Calculated properties

| Compound | Symmetry | Case | Method | Remark | Result |
|---|---|---|---|---|---|
| Ta(CH3O)4(NH)* → Ta(CH3OH)(CH3O)3N* on the N-terminated ε-TaN(10-11) surface | - | - | optB88-vdW//rev-vdW-DF2 | this method puts whole depositions too far uphill | Δ_rE for separately adsorbed species 0.51 eV |
| amorphous In-Ga-Zn oxide (In:Ga:Zn = 3:2:1) | - | In atom (bonded to 5 O; 3.56 Å from the defect) at an O vacancy (charge +2; the missing O was bonded to 4 In; nearest metals In at 2.3 Å, In at 2.4 Å, In at 2.6 Å, In at 2.7 Å and Ga at 3.3 Å) | LAK on r2SCAN geometries | such values missed their lab check, which had only other elements; a learned potential made the glass; the structure isn't a minimum in HSE06 | ¹¹⁵In C_Q -196 MHz |
| the reaction NHN* → N2* + H* on Rh(100) | - | - | RPBE//rev-vdW-DF2 | - | reaction barrier measured from the adsorbed reactant 0.86 eV |
| WC | #187 | Ge diffusing by the vacancy mechanism, substituting for C, as a complex with a vacant C site | PBEsol on r2SCAN geometries | the same calculation in r2SCAN missed its lab check | extrinsic diffusion activation energy (fixed vacancy concentration) 3.32 eV |
| C | #227 | point defect Sb_{C}, charge 0, spin 1/2, about C3v symmetry, nucleus: C with 3 C at 1.51 Å and 1 Sb at 1.89 Å, 1.89 Å from the atom with the most spin | DFT-HSE06 | the cell is far too small for this state | principal ¹³C hyperfine coupling constant of smallest magnitude 44.9 MHz; principal ¹³C hyperfine coupling constant of intermediate magnitude 44.9 MHz; largest-magnitude principal value of the ¹³C hyperfine tensor 47.4 MHz; core-polarization contribution to the ¹³C isotropic hyperfine coupling constant 0.11 MHz |
| the reaction SiHCl3* → SiHCl2* + Cl* on Si-terminated MnP-type RhSi(011) (axes b < a < c) precovered with 12.6 Si per nm² | - | 1.58 nm² cell | r2SCAN+rVV10//rev-vdW-DF2 | the same calculation in rev-vdW-DF2 missed its lab check on clean surfaces' barriers; the search may have missed a lower arrangement of the layer; the saddle is mainly another motion than the bond's breaking | reaction barrier measured from the adsorbed reactant 0.48 eV; apparent activation energy relative to the gas-phase reactant 0.04 eV |
| near-interfacial O_i defect in an a-Al2O3/a-SiO2 stack | - | host a-SiO2, depth from interface 1: 5.5 Å, bonded neighbors: 2 Si at q = +1, 2 Si at q = -2 | DFT-HSE06 | one site in one model; the defect moves or rebonds away from this site; this method missed its lab check | isotropic 17O hyperfine splitting constant of the atom bearing the most spin density, in the +1 charge state -51.9 MHz |
| tetragonal SrTiO3 | #140 | point defect Co_{Ti}, charge -2, spin 3/2, about Ci symmetry, nucleus: Co with 6 O at 2.05 Å, part of the defect and with the most spin | r2SCAN on HSE06 geometries | transition-metal guests' couplings missed their lab check; some of the distortion may be the host's own; the orbital term is left out, and may be large; in a test radical the isotropic part was over 25% off the all-electron value | ⁵⁹Co isotropic hyperfine parameter a -150 MHz; b(⁵⁹Co) (defined by A_∥ = a + 2b) 29.1 MHz |
| beta-Ga2O3 | #12 | nearest-neighbor F_{O}–Fe_{Ga} pair, charge 0, spin 2, on the O site with 3 Ga at a mean 1.91 Å and the Ga site with 6 O at a mean 2.00 Å, about C1 symmetry, nucleus: O with 3 Ga at 1.86 to 2.01 Å and 1 Fe at 2.19 Å, 2.19 Å from the atom with the most spin, mean of 2 alike | DFT-HSE06 | - | isotropic hyperfine interaction with the oxygen-17 nucleus -9.23 MHz; anisotropic ¹⁷O hyperfine coupling constant b (A∥ = a + 2b) -1.73 MHz; atomic spin population (Voronoi partitioning) 0.042 electrons; N_s↑ − N_s↓ in the atom's PAW sphere 0.004 electrons; site-projected net spin of p character (PAW sphere) 0.025 electrons |
| wurtzite Al0.75Sc0.25N with Zn on 4.17% of the cation sites and Si on 4.17% of the cation sites | - | stress-free, one quasi-random Al32Sc12Si2Zn2N48 cell, uniform polarization reversal through the layered hexagonal structure | DFT (LDA) | the same calculation in r2SCAN+rVV10 missed its lab check; real films switch at far lower fields | forward-switching intrinsic E_c, from the steepest gradient of the energy–polarization path 13.7 MV/cm; backward intrinsic coercive field (maximum-slope estimate from the switching path) 13.7 MV/cm |
| RhAl | #221 | point defect Ru_{Al} | RPBE on r2SCAN geometries | - | μ(Ru) 1.13 Bohr magnetons |
| InP | - | point defect P_{i}, charge 0, Cs symmetry, further mode above the host's phonon bands: the 3rd highest of 3, largest on a P with 4 In as neighbours | DFT-r2SCAN | - | harmonic frequency 350 1/cm |
| perovskite SrTiO3 with 2 Sr replaced by Bi and 2 Ti by Sc in a supercell of 8 formula units | - | a single unstressed quasirandom cell of Cc symmetry, pseudocubic lattice parameters a ≤ b ≤ c | r2SCAN+rVV10 | not checked against measurements | length of lattice vector a 3.904 angstrom; b 3.967 angstrom; cell length c 3.967 angstrom; V/f.u. 61.43 Å^3; average inter-octahedral bond angle at the shared anions 162.7 deg; largest cell-angle deviation Δθ_max from 90° 0.3 deg |
| substitutional Al on an Zn site near the amorphous Al2O3/amorphous InGaZn4O7 interface | - | within a-InGaZn4O7, 2.4 Å beyond interface 2, first shell of 4 O | DFT-HSE06 | one site in one model; shallow levels aren't counted | stable charge state across the a-InGaZn4O7 band gap 1 e |
| amorphous mixed oxide of indium, gallium and zinc in the atomic proportions 2:3:1 | - | O atom (bonded to 1 In and 2 Ga; 2.30 Å from the defect) at interstitial H (charge +1; as a hydroxyl; nearest metals Ga at 2.4 Å, In at 2.5 Å, Ga at 2.5 Å, Ga at 2.8 Å and Ga at 3.0 Å) | HSE06 on r2SCAN geometries | such values missed their lab check; a learned potential made the glass; includes a lasting rearrangement of the glass | electric quadrupole coupling constant C_Q of the O-17 nucleus 5.54 MHz |
| w-Zn0.67Mg0.33O with 8.33% Sc and 4.17% compensating vacancies on the cation sublattice | - | unstressed, one Zn26Mg16Sc4O48 SQS, uniform polarity inversion across the flat-layer hexagonal state | r2SCAN+rVV10 | - | cell volume per cation at the saddle point 23.51 Å^3; c/a ratio in the transition-state geometry 1.505; calculated energy gap (at the transition state) 2.04 eV |
| gaseous Ru(MeCp) | - | name: (methylcyclopentadienyl)ruthenium | G0W0@ωB97X-D3(BJ)//ωB97X-D3(BJ) | not checked against measurements | negative of the energy of occupied level 1 relative to vacuum, counted from the highest, degenerate levels grouped 5.5 eV; negative of the energy of occupied level 2 relative to vacuum, counted from the highest, degenerate levels grouped 6.6 eV; negative of the energy of occupied level 3 relative to vacuum, counted from the highest, degenerate levels grouped 7.0 eV; negative of the energy of occupied level 4 relative to vacuum, counted from the highest, degenerate levels grouped 7.1 eV; negative of the energy of occupied level 5 relative to vacuum, counted from the highest, degenerate levels grouped 7.5 eV; negative of the energy of occupied level 6 relative to vacuum, counted from the highest, degenerate levels grouped 9.2 eV |
| reaction Ru(chd)(CO)3* → Ru(cyclo[CH2CHCHCHCHCH])(CO)3* + H* on Al-terminated RuAl(100) precovered with 14.9 Al per nm² | - | 1.61 nm² cell, chd: 1,3-cyclohexadiene | rev-vdW-DF2 | this method missed its lab check on clean surfaces' barriers; the surface itself rearranges; the layer is metastable | reaction barrier measured from the adsorbed reactant 1.66 eV |
| a free-standing (001) film of 6 cation layers cut from monoclinic (P21/c) Hf0.5Zr0.5O2 | - | Hf and Zr in alternate planes, 2×1 cell, bare, doped with 2 Ga for Hf and 1 O vacancy per 53 Å² cell, dopants in the middle layers | r2SCAN+rVV10 | not checked against measurements; the doped film is only metastable; the k-mesh can miss a band edge | I_P at the higher-vacuum-level face (pre-doping) 7.60 eV; IE on the side of the slab with the lower vacuum level before doping 7.36 eV; electron affinity at the face with the higher pre-doping vacuum level 3.86 eV; E_A at the face with the lower vacuum level prior to doping 3.61 eV; calculated energy gap (counting any surface states) 3.74 eV |
| product complex for the gas-phase ligand-exchange reaction SiH2Br2 + AlH3 → SiH3Br + AlH2Br | - | spin-zero state | PW6B95-D3(BJ)//ωB97X-D3(BJ) | not checked against measurements | 298 K enthalpy referenced to the isolated reactants -115.3 kJ/mol |
| Ba-doped antipolar orthorhombic Pbca Hf0.75Zr0.25O2 with 3.12% Ba on the cation sites and 1.56% charge-compensating O vacancies on the O sites | - | cell and ions relaxed to zero stress, single Hf23Zr8BaO63 SQS cell | r2SCAN+rVV10 | - | CN_eff(O) 3.3; mean interatomic distance from O to its bonded neighbors 2.133 angstrom |
| o-HfO2 (Pca2_1) anion-codoped with N (3.12% of the anion sites) and F (3.12% of the anion sites) | - | stress-free Hf32O60N2F2 supercell, uniform polarization switching through the Pbcm phase, oxygen passing through the cation planes | HSE06 on r2SCAN+rVV10 geometries | not checked against measurements | ferroelectric switching barrier 191.9 meV per formula unit |
| Si3N4/GaN system (polar GaN orientations) | - | N atom (bonded to 4 Ga at 1.94 to 1.99 Å; 3.1 Å from the defect's centre; 6.0 Å into the GaN from the interface at the N face (000-1) of GaN) at an N vacancy (charge 0; spin moment 1 μB; 6.0 Å into the GaN from the interface at the N face (000-1) of GaN) in a stack | r2SCAN ΔSCF on HSE06 geometries | atoms' shifts narrowly missed their lab check; one small model of the interface; the mean of any spin-split line | N 1s XPS chemical shift relative to the average binding energy inside defect-free GaN -0.01 eV |
| α-cristobalite SiO2(101) with 4.9 Q³ silanols/nm² | - | C atom (in C3H9O3Si; bonded to 3 H and Si; one of 2 alike) of the adsorbed product of the step O-SiMe3* + O3 → O-SiMe2(CH2-OOOH)* (earlier: SiMe3(NMe2) binds at O-H and loses NMe2 as HNMe2), surface concentration Γ = 0.61 nm⁻² | PBEsol ΔSCF on r2SCAN+rVV10 geometries | not checked against measurements; the product may have lower forms | XPS chemical shift of C 1s with respect to C bonded to 3 H and one Si in gaseous (dimethylamino)trimethylsilane -0.03 eV |
| HfZrO4 | #7 | nearest-neighbor W_{Hf}–V_{O} pair, polar orthorhombic phase, Hf and Zr in alternate (001) planes, charge +1, spin 1/2, on the O site with 2 Hf and 2 Zr at a mean 2.19 Å, about C1 symmetry, nucleus: Zr with 6 O at 2.06 to 2.23 Å, 3.41 Å from the atom with the most spin | DFT-HSE06 | hardly checked against measurements for such a metal; the isotropic part is numerically unsure by about 3 MHz; the isotropic part lacks core polarization | ⁹¹Zr isotropic hyperfine coupling constant 14.9 MHz |
| aqueous cleavage of the Ge-Ge bond of GeH2-Ge on an edge of a ten-atom cage cut from germanium and capped with H, as on a (100) face (a cluster model of germanium) by OH⁻ | - | direct reaction in 1 M etchant without forming an adduct, 3 extra explicit solvent waters | ωB97M-V/C-PCM//B3LYP-D4 | this method missed its lab check; ωB97M-V's barriers for Ge and SiGe are far above those from measured etch rates | Gibbs free energy barrier at 25 °C (largest rise from the reactants or any preceding minimum) 105.2 kJ/mol; log₁₀(k_TST/s⁻¹) per bond (25 °C, [etchant] = 1 M) -5.6 |
| bare Pt(111) | - | ordered monolayer of the carboxylic acid C13H26O2 (R-COOH → RCOO* + ½ H2, R = dodecyl), 4.28 molecules per nm², 2 per cell | BEEF-vdW on rev-vdW-DF2 geometries | not checked against measurements | energy change per molecule on reaction of the gas with the uncoated surface (negative if energy is released) -0.69 eV; WF of the uncoated surface 5.92 eV |
| MoF2 adsorbed on the (110) facet of tetragonal-phase MoSi2 terminated by molybdenum and silicon | - | - | optB88-vdW//rev-vdW-DF2 | the same calculation in rev-vdW-DF2 missed its lab check | formation energy w.r.t. Mo(s) + HF(g) + H2(g) -1.57 eV |
| P4mm PbTiO3(001) slab between two RuO2-terminated SrRuO3(001) electrodes held at the same potential | - | t = 17 cation planes, PbO termination, cubic SrRuO3 perovskite electrodes at the film's in-plane lattice constant, abrupt monodomain slab, complete La substitution of the film's top terminal cation plane, P away from the top, planes counted from the top | r2SCAN+rVV10 | not checked against measurements | out-of-plane polar displacement of cations relative to anions in cation layer 1 0.07 angstrom; out-of-plane polar displacement of cations relative to anions in cation layer 2 0.30 angstrom; out-of-plane polar displacement of cations relative to anions in cation layer 3 0.39 angstrom; out-of-plane polar displacement of cations relative to anions in cation layer 4 0.29 angstrom; out-of-plane polar displacement of cations relative to anions in cation layer 5 0.39 angstrom; out-of-plane polar displacement of cations relative to anions in cation layer 6 0.29 angstrom |
| the reaction IrF6* → IrF5* + F* on Al/Ir-terminated IrAl(110) precovered with 3.9 C2H5 per nm² | - | 1.02 nm² cell | optB88-vdW//rev-vdW-DF2 | the same calculation in rev-vdW-DF2 missed its lab check on clean surfaces' barriers; the clean surface's value is doubtful | ΔE_TS relative to the clean surface (gas-phase reference for both) -0.40 eV |
| wurtzite AlN | P63mc | Hf on Al's site next to interstitial H, charge +1, spin 1/2, about Cs symmetry, nucleus: N with 4 Al at 1.89 to 1.90 Å, 2.29 Å from the atom with the most spin | r2SCAN on HSE06 geometries | this charge is never the stable one; in a test radical the isotropic part was over 25% off the all-electron value | ¹⁴N isotropic hyperfine coupling constant 9.79 MHz; ¹⁴N anisotropic hyperfine constant b (A∥ = a + 2b) 3.79 MHz |
| OH-terminated amorphous Al2O3 (7.2 OH nm⁻²) | - | C atom (bonded to 3 H and N; one of 4 alike) of intact adsorbed W(NtBu)2(NMe2)2, surface concentration Γ = 0.45 nm⁻² | r2SCAN+rVV10 | one small patch, and a learned potential made the glass; the surface is metastable, as it has a lower form; at best metastable, as a reacted form is lower | shortest C–H bond length 1.09 angstrom; longest C–H bond length 1.10 angstrom; length of the C–N bond 1.46 angstrom; height relative to the topmost heavy atom of the surface before adsorption 0.3 angstrom |